{"compound": "Hg3InGa2Te3I3", "space_group": "P31m", "method": "LDA", "calculated band gap Eg [eV]": 0.77}
{"compound": "Hf2CoAl8", "space_group": "P4/mmm", "system": "neutral Vac_Al (site 3 of 3), 33 atoms/cell", "method": "r2SCAN+SOC", "near-Fermi-level density of states (DOS, window half-width ≈ 0.4 eV) [states/eV per atom]": 0.347}
{"compound": "Ca2ZnN2", "space_group": "I4/mmm", "system": "Cu_Zn, on 1 of 5 sublattice sites", "method": "mBJ", "remark": "doubtful", "net magnetic moment of the simulation cell (spin only) [Bohr magnetons]": 0.000, "largest local spin magnetic moment μ_spin [Bohr magnetons]": 0.000}
{"compound": "MgZrGa2", "space_group": "P4/mmm", "system": "neutral Mg-on-Ga antisite, 32-atom cell, from the pure elements", "method": "r2SCAN+SOC", "E_f [eV]": 0.71}
{"compound": "Sr3PtGa3Ge2", "space_group": "P31m", "system": "neutral Vac_Ge, 27 atoms/cell", "method": "GGA-PBEsol", "near-Fermi-level density of states (DOS, window half-width ≈ 0.4 eV) [states/eV per atom]": 0.380}
{"compound": "Al5Ga3P4As4", "space_group": "Cm", "method": "r2SCAN+D4", "direction-averaged hole mass mh (harmonic mean) [m0]": 0.246, "maximum phonon frequency at Γ (simulation cell) [cm-1]": 430.0, "mixing energy relative to Ga2PAs and Al2PAs in the P21/m structure [meV per atom]": -9.948}
{"compound": "Ir4Rh3", "space_group": "Fmmm", "method": "r²SCAN", "near-Fermi-level density of states (DOS, window half-width ≈ 0.4 eV) [states/eV per atom]": 1.022}
{"compound": "YbHg", "space_group": "Pm-3m", "system": "(110)-oriented surface, thickness t = 13.0 Å", "method": "HSE", "remark": "doubtful: it includes the strain energy of another functional's geometry", "surface energy [J/m2]": 0.68}
{"compound": "LaCuO3", "space_group": "R-3c", "system": "Cd substituting for Cu, 12.5% Cd", "method": "AM05", "near-Fermi-level density of states (DOS, window half-width ≈ 0.4 eV) [states/eV per atom]": 0.264}
{"compound": "CsO2Cl", "space_group": "Cmcm", "system": "(100) surface, 6.5 Å film", "method": "r²SCAN", "VBM depth below vacuum [eV]": 4.80}
{"compound": "SrAuZn3", "space_group": "I4mm", "system": "(100) surface, 6.4 Å film", "method": "vdW-DF3-opt1", "WF [eV]": 3.49}
{"compound": "LuIrSn", "space_group": "P-62m", "system": "(10-10)-oriented surface, thickness t = 12.9 Å", "method": "r2SCAN+SOC", "remark": "doubtful", "near-Fermi-level density of states (DOS, window half-width ≈ 0.2 eV) [states/eV per atom]": 0.600}